Calculated properties

When the (31-1) surface of W4TcP5 in C2 is calculated with RPBE (remark: on the W4Tc side of (31−1), nearest to W), the energy of N2's fragments side by side in RPBE is -0.66 eV.